GGA-PBEsol gives B1 Ca1 Pd1 Pt3 (space group P6/mmm, #191) an elastic tensor component C<sub>33</sub> of 312.1 GPa, an elastic tensor component C<sub>44</sub> of 51.00 GPa and an isotropic Poisson ratio (VRH) of 0.337.

GGA-PBEsol predicts that As1 B8 P6 Sb1 (space group Amm2, #38) (remark: doubtful: it relaxed to a cell whose proportions differ from the given one's by over 8%) has an electron band mass of 0.30 m_e.

HSE06 hybrid DFT predicts that Cd6SSe2Te3 (space group Cm) has a calculated max. energy gap near E<sub>F</sub> of 1.206 eV and a calculated E<sub>gap</sub> (HOMO-LUMO) of 1.206 eV.

HSE06 hybrid DFT gives a neutral As-on-Sb antisite in In3GaAs3Sb (space group Pmm2) (32-atom cell, from the pure elements) a ΔE<sub>f</sub> of -0.46 eV.

r2SCAN+SOC gives B<sub>i</sub><sup>0</sup> in La2 Ru1 Si1 (space group R3m, #160) (28-atom cell) (remark: doubtful: the average over energy may be far from the value at the Fermi level itself, and can even change the other way) an average DOS within approximately ±0.4 eV of the Fermi level of 0.903 states/eV per atom.

mBEEF predicts that Ag1 Au1 Sn1(110) surface (space group F-43m, #216) (13.6 Å film) has a calculated electronic band gap of 0.00 eV.

PET-MAD-S 1.6 (machine-learned potential) gives Ba1 Cu1 Mg1 (space group P4/nmm, #129) (remark: doubtful: it relaxed to a cell whose proportions differ from the given one's by over 8%) a mean atomic volume of 29.5 Å³/atom.

GGA-PBEsol predicts that Rh1 Ti1 (space group Cmcm, #63) has an average DOS within approximately ±0.2 eV of the Fermi level of 0.639 states/eV per atom.